DFT results

FeCoPd2AsP (I212121) by DFT (r2SCAN) => volumetric mass density 9.093 g/cc, average nearest-neighbor distance ⟨dNN⟩ 2.262 Å, lattice parameter a 5.155 Å, lattice parameter b 5.194 Å, c lattice constant 11.83 Å, mean nearest-neighbour (NN) distance of phosphorus for a coordination number of 5 2.215 Å
intermetallic La4Al3Ga (C2/m) by DFT (r2SCAN) => volumetric mass density 5.583 g/cc, average nearest-neighbor distance ⟨dNN⟩ 2.979 Å, lattice parameter a 7.718 Å, lattice parameter b 9.472 Å, c lattice constant 5.747 Å, interaxial angle β in the conventional cell 90.10 degrees
Ga4SeS3Te2 (Cm) by DFT (r2SCAN) => volumetric mass density 4.401 g/cc, average nearest-neighbor distance ⟨dNN⟩ 2.369 Å, lattice parameter a 12.46 Å, lattice parameter b 7.194 Å, c lattice constant 7.174 Å, interaxial angle β in the conventional cell 123.7 degrees
Ti2Br4ICl (Pm) by r2SCAN+D3(BJ) => volumetric mass density 4.112 g/cc, average nearest-neighbor distance ⟨dNN⟩ 2.523 Å, lattice parameter a 6.571 Å, lattice parameter b 5.988 Å, c lattice constant 6.699 Å, interaxial angle β in the conventional cell 117.7 degrees
Mg2ZnCd2HgTe6 (Cm) by hybrid DFT (HSE06) => volumetric mass density 5.357 g/cc, average nearest-neighbor distance ⟨dNN⟩ 2.768 Å, lattice parameter a 16.92 Å, lattice parameter b 4.561 Å, c lattice constant 10.89 Å, interaxial angle β in the conventional cell 105.6 degrees
titanium aluminum oxide Ti7AlO12 (P1) by DFT (r2SCAN) => volumetric mass density 4.589 g/cc, average nearest-neighbor distance ⟨dNN⟩ 1.960 Å, lattice parameter a 5.200 Å, lattice parameter b 5.207 Å, c lattice constant 7.405 Å, mean nearest-neighbour (NN) distance of aluminum for a coordination number of 6 1.935 Å
CsI2 (C2/m) by hybrid DFT (HSE06) => volumetric mass density 3.588 g/cc, average nearest-neighbor distance ⟨dNN⟩ 3.326 Å, lattice parameter a 10.10 Å, lattice parameter b 7.263 Å, c lattice constant 9.766 Å, interaxial angle β in the conventional cell 91.84 degrees
Ba4Mg4Ag4AlGa3 (R3m) by DFT (r2SCAN) => volumetric mass density 4.755 g/cc, average nearest-neighbor distance ⟨dNN⟩ 2.900 Å, lattice parameter a 9.472 Å, c lattice constant 17.72 Å, mean nearest-neighbour (NN) distance of gallium for a coordination number of 6 2.848 Å, mean nearest-neighbour (NN) distance of aluminum for a coordination number of 6 2.823 Å
intermetallic Cu6AlSn (P-6m2) by DFT (r2SCAN) => volumetric mass density 8.362 g/cc, average nearest-neighbor distance ⟨dNN⟩ 2.581 Å, mean nearest-neighbour (NN) distance of tin for a coordination number of 12 2.670 Å, mean nearest-neighbour (NN) distance of aluminum for a coordination number of 12 2.646 Å
MnFePt6Ni (Fmm2) by DFT (PBEsol) => volumetric mass density 17.71 g/cc, average nearest-neighbor distance ⟨dNN⟩ 2.587 Å, lattice parameter a 3.852 Å, lattice parameter b 11.24 Å, c lattice constant 11.60 Å, mean nearest-neighbour (NN) distance of manganese for a coordination number of 12 2.671 Å
barium calcium palladium oxide BaCaPdO3 (C2/c) by DFT (r2SCAN) => volumetric mass density 5.918 g/cc, average nearest-neighbor distance ⟨dNN⟩ 2.173 Å, lattice parameter a 5.392 Å, lattice parameter b 12.81 Å, c lattice constant 5.426 Å, interaxial angle β in the conventional cell 96.71 degrees
intermetallic TaTi5 (P6/mmm) by DFT (r2SCAN) => volumetric mass density 6.752 g/cc, average nearest-neighbor distance ⟨dNN⟩ 2.710 Å, lattice parameter a 4.612 Å, c lattice constant 5.611 Å, mean nearest-neighbour (NN) distance of titanium for a coordination number of 11 2.899 Å, mean nearest-neighbour (NN) distance of tantalum for a coordination number of 11 2.964 Å
Ba3SrSe3Te (Immm) by hybrid DFT (HSE06) => volumetric mass density 4.860 g/cc, average nearest-neighbor distance ⟨dNN⟩ 3.247 Å, lattice parameter a 6.629 Å, lattice parameter b 6.690 Å, c lattice constant 13.31 Å, mean nearest-neighbour (NN) distance of barium for a coordination number of 6 3.342 Å
intermetallic Sc8CdAg3 (C2/m) by DFT (r2SCAN) => volumetric mass density 4.942 g/cc, average nearest-neighbor distance ⟨dNN⟩ 2.967 Å, lattice parameter a 9.418 Å, lattice parameter b 9.421 Å, c lattice constant 6.470 Å, interaxial angle β in the conventional cell 111.3 degrees
zinc cadmium tantalum nitride Zn3CdTa2N6 (C2) by DFT (PBEsol) => volumetric mass density 8.778 g/cc, average nearest-neighbor distance ⟨dNN⟩ 1.993 Å, lattice parameter a 5.171 Å, lattice parameter b 10.65 Å, c lattice constant 5.213 Å, interaxial angle β in the conventional cell 95.99 degrees
TiAl3Cu12 (Fmm2) by DFT (r2SCAN) => volumetric mass density 7.588 g/cc, average nearest-neighbor distance ⟨dNN⟩ 2.529 Å, lattice parameter a 8.433 Å, lattice parameter b 10.22 Å, c lattice constant 9.054 Å, mean nearest-neighbour (NN) distance of titanium for a coordination number of 12 2.611 Å
Ge3C (Imm2) by DFT (r2SCAN) => volumetric mass density 5.606 g/cc, average nearest-neighbor distance ⟨dNN⟩ 2.024 Å, lattice parameter a 3.580 Å, lattice parameter b 12.04 Å, c lattice constant 6.316 Å, mean nearest-neighbour (NN) distance of germanium for a coordination number of 4 2.294 Å
Cs2Rb2Na8As3P (Fmm2) by hybrid DFT (HSE06) => volumetric mass density 2.799 g/cc, average nearest-neighbor distance ⟨dNN⟩ 3.162 Å, lattice parameter a 10.12 Å, lattice parameter b 13.89 Å, c lattice constant 14.79 Å, mean nearest-neighbour (NN) distance of arsenic for a coordination number of 6 3.020 Å
zinc tin bismuth antimonide ZnSnBiSb (Cc) by DFT (PBEsol) => volumetric mass density 6.614 g/cc, average nearest-neighbor distance ⟨dNN⟩ 2.687 Å, lattice parameter a 8.987 Å, lattice parameter b 8.992 Å, c lattice constant 7.806 Å, interaxial angle β in the conventional cell 124.9 degrees
titanium niobium cobalt germanide Ti2NbCo4Ge4 (Immm) by DFT (r2SCAN) => volumetric mass density 7.980 g/cc, average nearest-neighbor distance ⟨dNN⟩ 2.402 Å, lattice parameter a 3.690 Å, lattice parameter b 6.500 Å, c lattice constant 12.40 Å, mean nearest-neighbour (NN) distance of titanium for a coordination number of 6 2.723 Å
Hf3Zr3B3N2 (Cm) by DFT (r2SCAN) => volumetric mass density 9.090 g/cc, average nearest-neighbor distance ⟨dNN⟩ 2.296 Å, lattice parameter a 5.820 Å, lattice parameter b 10.06 Å, c lattice constant 5.760 Å, interaxial angle β in the conventional cell 109.6 degrees
intermetallic Pt2Co3Cu3 (C222) by DFT (PBEsol) => volumetric mass density 13.03 g/cc, average nearest-neighbor distance ⟨dNN⟩ 2.551 Å, lattice parameter a 5.108 Å, lattice parameter b 7.392 Å, c lattice constant 5.112 Å, mean nearest-neighbour (NN) distance of copper for a coordination number of 12 2.575 Å
Sc4Tl3InSe8 (R-3m) by hybrid DFT (HSE06) => volumetric mass density 6.123 g/cc, average nearest-neighbor distance ⟨dNN⟩ 2.866 Å, lattice parameter a 7.906 Å, c lattice constant 23.14 Å, mean nearest-neighbour (NN) distance of indium for a coordination number of 6 3.277 Å, mean nearest-neighbour (NN) distance of thallium for a coordination number of 6 3.285 Å
Zn4Hg4SeSTe6 (Cm) by DFT (PBEsol) => volumetric mass density 6.880 g/cc, average nearest-neighbor distance ⟨dNN⟩ 2.582 Å, lattice parameter a 28.55 Å, lattice parameter b 4.363 Å, c lattice constant 7.549 Å, interaxial angle β in the conventional cell 95.01 degrees